Simulation summary

When rhombohedral RbZnP3O9 (#155) is calculated with r2SCAN, the quadrupole coupling size (Zn) is 1.90 MHz, the highest NQR line (Zn) is 0.570 MHz, the field gradient Vzz (P) is -8.35 ×10²¹ V/m² and the field gradient's asymmetry (P) is 0.40.
When rhombohedral Cs2NaAl3F12 (#166) is calculated with r2SCAN, the mean Bader basin volume (Cs) is 35.5 Å³, the mean Bader basin volume (Na) is 7.9 Å³, the mean Bader basin volume (Al) is 3.0 Å³ and the mean Bader basin volume (F) is 14.3 Å³.